Compound; Symmetry; Method; Result
C16H12F3NO3; P-1; r2SCAN+rVV10; E(VB) − E(VB−1) 0.05 eV
CsNp2Cl6; No. 12; r2SCAN+rVV10 shifted to the HSE06 gap; "refractive index for 589 nm light polarised parallel to the b-axis 1.52; n at 589 nm along the indicatrix axis 44° from the crystallographic c axis 1.67; n (λ = 589 nm, E at 42° to a) 1.82"
Fe2Ni9Ir; P4/mmm; DFT-r2SCAN; V/N 11.1 Å³/atom
LaPd2Al4; No. 62; DFT-r2SCAN; "La 5d partial density of states at the Fermi level per eV per La atom 0.66; La 4f partial density of states at the Fermi level per eV per La atom 0.080; Pd 4d partial density of states at the Fermi level per eV per Pd atom 0.15; Al 3p partial density of states at the Fermi level per eV per Al atom 0.30"
Ti2Pd2SnGe; No. 6; DFT-HSE06; calculated VBM–CBM gap 0.82 eV
Y2Mn2Co15; No. 166; DFT-r2SCAN; "n(Y 4d) per atom summed over filled states 2.3; band center ε_4d − EF of occupied Y states -2.71 eV; n(Mn 3d) per atom summed over filled states 5.7; band center ε_3d − EF of occupied Mn states -2.55 eV; n(Co 3d) per atom summed over filled states 7.8; band center ε_3d − EF of occupied Co states -2.73 eV"
CaMgAgSn2; No. 119; DFT-r2SCAN; "Ca 3d partial density of states at the Fermi level per eV per Ca atom 0.16; Ag 4d partial density of states at the Fermi level per eV per Ag atom 0.047; Sn 5s partial density of states at the Fermi level per eV per Sn atom 0.025; Sn 5p partial density of states at the Fermi level per eV per Sn atom 0.34"
Pd3V4Te16; No. 12; DFT-HSE06; calculated VBM–CBM gap 0.00 eV
TiTaAlC; No. 164; DFT-r2SCAN; "imaginary part of the dielectric constant due to interband transitions at 0.5 eV 44; imaginary part of the dielectric constant due to interband transitions at 0.75 eV 35; imaginary part of the dielectric constant due to interband transitions at 1 eV 31; imaginary part of the dielectric constant due to interband transitions at 1.25 eV 27; imaginary part of the dielectric constant due to interband transitions at 1.5 eV 23; imaginary part of the dielectric constant due to interband transitions at 2 eV 16"
Sc4AuSiC2; No. 187; DFT-r2SCAN; "unscreened Drude plasma energy 3.35 eV; minimum principal-axis bare plasma energy ħω_p,min 1.13 eV; lowest plasmon energy ħω_pl 12.61 eV; solar absorptance of an opaque sample 48 %; T_vis of a 10 nm film 22 %; spectral width of the hyperbolic regime 0.28 eV"
Ba2Pd4AuBi3; No. 115; r2SCAN+rVV10; density 10.1 g/cm³
Ni2MnGeO6; No. 146; r2SCAN+U; formation energy -1.59 eV/atom
CoGaF5; No. 15; r2SCAN+U; "n(Co 3d) per atom summed over filled states 7.1; VBM-referenced center of mass of the occupied Co 3d partial DOS -2.14 eV; n(Ga 4s) per atom summed over filled states 0.4; VBM-referenced center of mass of the occupied Ga 4s partial DOS -7.43 eV; n(Ga 4p) per atom summed over filled states 0.5; VBM-referenced center of mass of the occupied Ga 4p partial DOS -5.18 eV"
YPdP; No. 62; DFT-r2SCAN; "real permittivity ε′ at 633 nm 15; imaginary part of the dielectric function at 633 nm 16"
Sc2Pd2Bi; No. 127; DFT-r2SCAN; "distance between nearest palladium atoms 2.76 Å; minimum Sc–Pd interatomic distance 2.81 Å; minimum Pd–Bi interatomic distance 3.01 Å"
SrLa2WO7; No. 14; DFT-r2SCAN; "K/μ 1.98; longitudinal wave velocity 5.02 km/s; shear sound velocity 2.75 km/s; average acoustic velocity 3.07 km/s; T_Debye 377 K; κph,min 1.0 W m⁻¹ K⁻¹"